1. Si dangling bond (backed by three O) with added H near the interface of SiO2 on Si(111), 4.8 Å into the a-SiO2 from interface 2: r2SCAN (remark: one site in one model; a lower structure may be missing; the same calculation in HSE06 missed its lab check) binding energy (positive if bound) relative to interstitial H 5.3 Å into the amorphous SiO2 (Fermi level at the VBM of Si) 3.17 eV, binding energy (positive if bound) relative to interstitial H 5.3 Å into the amorphous SiO2 (Fermi level at mid-gap of Si) 3.55 eV, binding energy (positive if bound) relative to interstitial H 5.3 Å into the amorphous SiO2 (Fermi level at the CBM of Si) 3.90 eV